{"compound": "MnFePd3Ni3", "space_group": "P-4m2, tetragonal", "system": "under biaxial strain of -0.8% in the (100) plane", "method": "PET-OMat-S (machine-learned potential)", "E_strained − E_unstrained [meV atom⁻¹]": 0.958, "mean in-plane normal stress in the tension-positive convention [GPa]": -1.508}
{"compound": "MnGa4", "space_group": "Im-3m, cubic", "system": "+3.6% biaxial strain parallel to (001), zero out-of-plane strain", "method": "PBEsol", "remark": "doubtful", "density of states N(E) averaged over approximately E_F ± 0.4 eV [states/eV per atom]": 0.369, "E_strained − E_unstrained [meV atom⁻¹]": 29.15}
{"compound": "ZrBr2", "system": "sheet, on the lattice of ZrI2", "method": "LDA", "electron affinity χ [eV]": 4.04}
{"compound": "Ti2GeO6", "space_group": "C2", "method": "rigid-ion Morse (force field)", "remark": "doubtful", "bulk modulus B_0 [GPa]": 95}
{"compound": "Li8TaO6", "space_group": "R-3", "method": "PBE", "cell volume per atom [A^3/atom]": 8.9}
{"compound": "ordered Nb0.5Ta0.5", "space_group": "P4/mmm, tetragonal", "method": "SCAN", "cell volume per atom [A^3/atom]": 18.2}
{"compound": "AuNi2Sn", "space_group": "Fm-3m, cubic", "method": "SevenNet-l3i5 (machine-learned potential)", "cell volume per atom [A^3/atom]": 14.9}
{"compound": "MoRu3", "space_group": "P63/mmc, hexagonal", "method": "r2SCAN+D3(BJ)", "cell volume per atom [A^3/atom]": 13.8}